When HCN adsorbed on Al/Co-terminated CoAl(110) precovered with 14.3 Al per nm² (0.91 nm² cell) is calculated with rev-vdW-DF2 (remark: this method missed its lab check on clean surfaces), the adsorption energy (negative if bound) is -1.70 eV and the change in adsorption energy from the clean surface (positive if weaker) is 0.59 eV. We ran rev-vdW-DF2//r2SCAN+rVV10 on clean monoclinic HfO2(001) substrate after XeF2 adsorption (molecularly adsorbed at 0.95 per nm²) (remark: not checked against measurements; the surface is metastable, as it has a lower form; at best metastable, as a reacted form is lower in r2SCAN+rVV10) and found that its adsorption energy (negative if bound) is -0.76 eV. When Si2H6 adsorbed on Si-terminated tetragonal MoSi2(112) precovered with 2.4 (CH3)3CN per nm² (1.65 nm² cell) is calculated with rev-vdW-DF2 (remark: this method missed its lab check on clean surfaces), the adsorption energy (negative if bound) is -0.34 eV. We ran rev-vdW-DF2 on Pt(111) with adsorbed HCOOH and no other surface species or termination layer (molecularly adsorbed at 0.94 per nm²) (remark: the same calculation in r2SCAN+rVV10 missed its lab check) and found that its adsorption energy (negative if bound) is -0.59 eV. When DMAI adsorbed on bare Al(111) (molecularly adsorbed at 0.91 per nm²) is calculated with r2SCAN+rVV10 (remark: this method missed its lab check; counts from the monomer, though the vapour can be largely dimers), the adsorption energy (negative if bound) is -1.60 eV. We ran RPBE//rev-vdW-DF2 on CH3CH2I* on CH2CHCH2-precovered Ir(111), 2.9 CH2CHCH2 nm⁻² (A = 1.03 nm²) (remark: the same calculation in rev-vdW-DF2 missed its lab check on clean surfaces) and found that its adsorption energy (negative if bound) is 0.79 eV and its change in adsorption energy from the clean surface (positive if weaker) is 0.94 eV. When CO2 adsorbed on Si(111), with one Cl on each top Si atom (coverage 0.87 per nm², intact) is calculated with r2SCAN+rVV10 (remark: not checked against measurements), the adsorption energy (negative if bound) is -0.15 eV. When CH3CH(CH3)NCCH2(ads) on the mixed Ni–Si termination of NiSi(010) (unit cell edges b < a < c) is calculated with optB88-vdW//rev-vdW-DF2 (remark: the same calculation in rev-vdW-DF2 missed its lab check), the adsorption energy (negative if bound) is -2.90 eV and the formation energy (against CH4(g), NH3(g) and H2(g)) is 3.18 eV. When AlI3 adsorption on NiAl(110) terminated by both Al and Ni, bearing 3.0 preadsorbed ethylcyclopentadienyl ligands per nm² (A = 1.64 nm²) is calculated with RPBE//rev-vdW-DF2 (remark: the same calculation in rev-vdW-DF2 missed its lab check on clean surfaces; an adsorbed state may be short-lived; it may split as it lands), the adsorption energy (negative if bound) is -0.86 eV. When Si3H8 on Si-terminated MnP-type RhSi(011) (cell axes b < a < c) pre-covered with 12.6 Si/nm² (A = 1.58 nm²) is calculated with RPBE//rev-vdW-DF2 (remark: the same calculation in rev-vdW-DF2 missed its lab check on clean surfaces; the search may have missed a lower arrangement of the layer), the adsorption energy (negative if bound) is 0.34 eV. When TaCl5 on a GaN(0001) slab with NH2 on three out of four top Ga atoms and NH3 on the others (molecularly adsorbed at 0.95 per nm²) is calculated with rev-vdW-DF2//r2SCAN+rVV10 (remark: not checked against measurements; the slab has an unscreened polarization field), the adsorption energy (negative if bound) is -0.50 eV. We ran RPBE//rev-vdW-DF2 on Co(CH2CHCH2)(CO)3 adsorbed on Co-precovered (6.1 nm⁻²) Si-terminated CoSi2(111) (A = 1.49 nm²) (remark: the same calculation in rev-vdW-DF2 missed its lab check on clean surfaces; a bond is so stretched that an adsorbate may be little more than its pieces) and found that its adsorption energy (negative if bound) is -1.05 eV. We ran RPBE//rev-vdW-DF2 on Rh(CH2CHCH2)(CO)2 on H/Rh(111) at an H precoverage of 9.9 atoms/nm² (A = 1.01 nm²) (remark: the same calculation in rev-vdW-DF2 missed its lab check on clean surfaces) and found that its adsorption energy (negative if bound) is -1.31 eV and its change in adsorption energy from the clean surface (positive if weaker) is 0.32 eV. When BCl3 adsorbed on β-Si3N4(0001) with 6.0 Si-H and 6.0 NH per nm² (coverage 0.67 per nm², intact) is calculated with r2SCAN+rVV10 (remark: not checked against measurements), the adsorption energy (negative if bound) is -0.50 eV. When the ScI3 adsorbate on the Al3Sc(111) slab with mixed Al–Sc termination and a pre-existing I adlayer of 5.2 atoms/nm² (A = 1.16 nm²) is calculated with r2SCAN+rVV10//rev-vdW-DF2 (remark: the same calculation in rev-vdW-DF2 missed its lab check on clean surfaces; an adsorbed state may be short-lived), the adsorption energy (negative if bound) is -0.90 eV and the change in adsorption energy from the clean surface (positive if weaker) is 2.81 eV. When N2O adsorbed on Ru(0001) precovered with 1.9 (Cp) per nm² (1.59 nm² cell) is calculated with optB88-vdW//rev-vdW-DF2 (remark: the same calculation in rev-vdW-DF2 missed its lab check on clean surfaces), the adsorption energy (negative if bound) is -1.49 eV. When aniline adsorbed on bare tetragonal SrTiO3(001), SrO-ended (molecularly adsorbed at 0.83 per nm²) is calculated with rev-vdW-DF2//r2SCAN+rVV10 (remark: the real surface's reconstruction is left out), the adsorption energy (negative if bound) is -0.85 eV. When methanol vapor adsorbed on unpassivated Au(111) (molecularly adsorbed at 0.86 per nm²) is calculated with rev-vdW-DF2 (remark: the same calculation in r2SCAN+rVV10 missed its lab check; the real surface's reconstruction is left out), the adsorption energy (negative if bound) is -0.36 eV. We ran rev-vdW-DF2//r2SCAN+rVV10 on Ta(NtBu)(NEt2)3 adsorbed on bare β-Ga2O3(010) (coverage 0.49 per nm², intact) (remark: not checked against measurements; the surface is metastable, as it has a lower form) and found that its adsorption energy (negative if bound) is -3.23 eV. We ran rev-vdW-DF2 on SiCl2 adsorbed on O-precovered (11.8 nm⁻²) Si-terminated Mo3Si(110) (A = 1.35 nm²) (remark: this method missed its lab check on clean surfaces; the surface itself rearranges; the layer rearranges into a higher form than its reference, and a lower one may exist; the layer has a lower arrangement that the search missed) and found that its adsorption energy (negative if bound) is -1.81 eV and its change in adsorption energy from the clean surface (positive if weaker) is 0.57 eV. We ran optB88-vdW//rev-vdW-DF2 on SiCl4 adsorbed on Cl-precovered (9.1 nm⁻²) Si-terminated NbSi2(10-12) (A = 1.53 nm²) (remark: the same calculation in rev-vdW-DF2 missed its lab check on clean surfaces; the surface itself rearranges; the layer rearranges into a lower form than its reference; the layer has a lower arrangement that the search missed; the search may have missed a lower arrangement of the layer; may include a further rebuilding of the surface) and found that its adsorption energy (negative if bound) is -0.52 eV and its change in adsorption energy from the clean surface (positive if weaker) is 0.00 eV. We ran r2SCAN+rVV10 on trisilylamine adsorbed on fluorinated bixbyite In2O3(111), with 3.4 bridging F per nm² (molecularly adsorbed at 0.56 per nm²) (remark: not checked against measurements; at best metastable, as a reacted form is lower in r2SCAN+rVV10; a bond of the surface opens) and found that its adsorption energy (negative if bound) is -1.25 eV. We ran optB88-vdW//rev-vdW-DF2 on N2O* on PF3-precovered Mo(110), 3.6 PF3 nm⁻² (A = 1.12 nm²) (remark: the same calculation in rev-vdW-DF2 missed its lab check on clean surfaces; an adsorbed state may be short-lived; only a state on top of the layer, and a chemisorbed one may have been missed; it may split as it lands) and found that its adsorption energy (negative if bound) is -0.19 eV. We ran ωB97M-V//r2SCAN+rVV10 on SiMe3(NMe2) adsorbed on Ge(111), with one Cl on each top Ge atom (molecularly adsorbed at 0.80 per nm²) (remark: not checked against measurements) and found that its adsorption energy (negative if bound) is -0.47 eV.